Computed values

compound; symmetry; case; method; result; measured
Al₂TaNbO₈; P2; -; GGA-PBEsol; median of the energy distribution of optical transitions 8.064 eV; -
LiBiO₃ (lithium bismuthate); R3c; at the lattice parameters of LiNbO₃; evGW@r2SCAN; computed Eg 2.52 eV; unstrained LiBiO3 (Pccn): band gap 1.63 eV
LaRu₂Zn₂C; P4/mmm; -; GGA-PBEsol; "c33 240.2 GPa; c44 75.62 GPa; Poisson's ratio (Hill) 0.259; polycrystalline longitudinal elastic wave velocity vl 5.774 km s⁻¹; transverse acoustic velocity vT in polycrystalline form 3.293 km s⁻¹; θD^el 437.6 K"; -
Cu₇Cd; Fm3̄m; -; GGA-PBEsol; compression modulus 147 GPa; -